freestanding Hf0.5Zr0.5O2 membrane with (111) faces and 3 cation layers, derived from the polar oIII polymorph (Pca2_1), P along c, Hf and Zr ordered on alternate planes, F substituted for 4 O per 45 Å² on each face, 2 F per O removed by r2SCAN+rVV10 (remark: not checked against measurements; it may have no barrier to the lower form; only metastable) -> film-center polar displacement along the bulk polar direction divided by the bulk polar displacement 76 %, in-plane cation–anion polar displacement magnitude δ_∥ at the film center 0.193 Å, cation off-centering with respect to the anion sublattice in the middle of the film, toward the positive face 0.116 Å